DFT results

| Crystal | Symmetry | System | Method | Remark | Result |
|---|---|---|---|---|---|
| Sr$_{2}$Cd$_{3}$O$_{5}$ | Immm | - | DFT (PBEsol) | without LO-TO splitting | highest Γ-point phonon frequency 577 cm⁻¹ |
| VFeBi | P6$_{3}$/mmc | - | HSE12 | doubtful: the cell isn't fully relaxed | stiffness matrix element C44 19.35 GPa; largest atomic spin magnetic moment 2.970 Bohr magnetons |
| KSnS$_{3}$ | P-1 | -3% biaxial strain in the (001) plane | DFT (PBEsol) | - | strain energy 4.409 meV per atom; mean in-plane normal stress in the tension-positive convention -0.865 GPa |
| InSnF5 | Immm | -0.75% biaxial strain in the (001) plane | DD-RSH-CAM | - | calculated VBM–CBM gap 4.78 eV |
| InGa$_{3}$Sb$_{3}$As | Pm | - | DFT (r2SCAN) | - | atomic volume 28.7 Å^3/atom |
| AgIrZn$_{2}$ | I-4m2 | - | DFT-LDA | - | density of states within about 0.2 eV of the Fermi energy 0.455 states/eV per atom; mean magnitude of the group velocity on the Fermi surface 5.809 10⁵ m/s |
| Bi$_{4}$Se$_{2}$S | R-3m | - | optB86b-vdW | - | atomic volume 29.7 Å^3/atom |
| Y$_{2}$In$_{2}$SeS$_{5}$ | Cm | - | r²SCAN+D3(BJ) | - | ΔH$_{f}$ -1.58 eV/atom |
| PdNi$_{4}$ | I4/m | - | DFT (PBEsol) | - | calculated VBM–CBM gap 0.00 eV |
| Li$_{5}$Ni | P-62m | - | hybrid DFT (HSE06) | - | density of states within about 0.2 eV of the Fermi energy 0.308 states/eV per atom |
| Ba$_{2}$AgCuS$_{4}$ | P4/mmm | - | hybrid DFT (HSE06) | - | density of states within about 0.2 eV of the Fermi energy 0.258 states/eV per atom |
| HfV$_{2}$In$_{4}$ | I4/mmm | - | r²SCAN-L | - | density of states within about 0.4 eV of the Fermi energy 0.671 states/eV per atom |